Computed values

[PBEsol] ordered Hf0.5Zr0.5N (space group P4/mmm, #123): transverse wave speed cT in a polycrystalline solid = 3.955 km s⁻¹, Debye temperature from elastic constants = 577.5 K
[PBE] MgZn4S5 (space group R3m): electron effective mass m* = 0.18 m_0
[PBEsol] TiNiSi4(11-20) (space group R-3m, #166), 5.5 Å film: average nearest-neighbour interatomic distance = 2.328 Å, extent of the slab's atomic coordinates along the surface normal = 3.772 Å, shortest interatomic distance d_min = 2.259 Å
[r2SCAN] LiVO2(11-20) (space group R-3m, #166), 6.9 Å film: vacuum work function = 3.29 eV
[PBE] NbMo (space group Cmmm), (010) surface, 18.2 Å film (remark: doubtful: it includes the strain energy of another functional's geometry): γ_surf = 2.54 J/m2
[PBEsol] Mg2SnS3 (space group P-3m1, #164), substitutional Br on the S site (BrS) (next to 3 Mg and 3 Sn), 1 in 27 (remark: doubtful: the moment doesn't fit the electron count, so bands are partly filled on this k-mesh): total magnetization of the cell = 0.557 Bohr magnetons, highest spin magnetic moment among all atomic sites = 0.038 Bohr magnetons
[PBEsol] monoclinic Ga2Se3(010), 5.8 Å film: average nearest-neighbour interatomic distance = 2.366 Å, extent of the slab's atomic coordinates along the surface normal = 4.069 Å, shortest interatomic distance d_min = 2.335 Å
[PBE] In2AlP2As (space group Cm, #8): harmonic mean of the directional hole effective masses = 0.152 m_0
[rev-vdW-DF2] Si3CGe2 (space group I-4m2), (100) surface, 5.4 Å film: vacuum work function = 5.15 eV
[LDA] PbSn3O4 (space group Amm2), sheet, 1 layer: computed bandgap energy = 2.49 eV
[HSE06] InAl2N3 (space group P3m1, #156), neutral N vacancy (VN) (site 3 of 6), 48-atom cell: computed largest gap near EF = 1.891 eV, computed electronic gap between occupied and empty levels = 0.000 eV
[PBEsol] Cd6ZnHgSe8 (space group P1): harmonic mean of the directional hole effective masses = 0.118 m_0, enthalpy of mixing ΔH_mix from the Pc end members Cd3ZnSe4 and Cd3HgSe4 = -0.436 meV atom⁻¹
[r2SCAN] ordered Ta0.25Nb0.75P (space group Pmm2, #25): volume per atom = 16.0 A^3/atom
[rVV10] ordered Bi2S1.5Se1.5 (space group Pm, #6), nanosheet, 2 layers: energy of cleavage = 0.59 J/m2
[HSE06] ordered Hf0.5Zr0.5Se3, nanosheet: computed bandgap energy = 0.90 eV
[HSE06@PBE] SiO2(100) (space group P2_1, #4), 4.4 Å film: CBM depth below vacuum = 2.32 eV [measured: SiO2 (amorphous): electron affinity 0.9 eV (300 K, approximate)]
[r2SCAN] ordered In0.5Ga0.5AlSe3 (space group R3, #146), neutral native In interstitial (In_{i}), 30-atom cell (remark: doubtful): total magnetization of the cell = 0.376 Bohr magnetons, highest spin magnetic moment among all atomic sites = 0.059 Bohr magnetons
[PBEsol] cubic Mg2Ge(111), 11.0 Å film: ionisation energy = 3.33 eV
[r2SCAN] B2PN (space group P-4m2, #115), neutral P vacancy (VP), 32-atom cell: mean outward relaxation of the nearest neighbours around the defect = -0.259 Å, largest atomic shift in the host crystal = 0.427 Å
[PBEsol] ordered InAs0.6Sb0.4 (space group R3m, #160): lowest zone-center optical phonon frequency (negative if imaginary) = 24.67 cm⁻¹
[PBEsol] PdNi5Al6(001) (space group C2/m, #12), 6.1 Å film: electronic DOS in a window of about ±0.2 eV centered on the Fermi energy = 0.567 states/eV per atom
[AM05] VTiCN (space group R3m, #160), substitutional Nb on the Ti site (Nb_{Ti}), 1 in 7 (remark: doubtful: it includes the strain energy of another functional's geometry): substitution energy = 1.36 eV
[PBEsol] ordered KCd0.5Zn0.5Bi(11-20) (space group P-6m2, #187), 4.8 Å film: ionisation energy = 3.62 eV
[PBE] cubic BaF2 (space group Fm-3m), Cs substituting for Ba, 12.5% Cs: lattice constant a = 6.339 Å, mean dopant-site bond length (CN = 8) = 2.941 Å, lattice volume change on a per-atom basis = 3.383 %